| compound | system | functional | remark | deformation energy of the surface [eV] | deformation energy of the adsorbate [eV] | interaction energy of the deformed adsorbate and surface [eV] | nonlocal dispersion term of the adsorption energy [eV] |
|---|---|---|---|---|---|---|---|
| Si2Cl6 adsorbed on Ge(100)-(2×1), with one OH and one H on each dimer, and every OH on the same side of the row | coverage 0.78 per nm², intact | r2SCAN+rVV10 | partly dissociated, with a bond stretched by over 18% | 0.77 | 2.78 | -4.37 | -0.56 |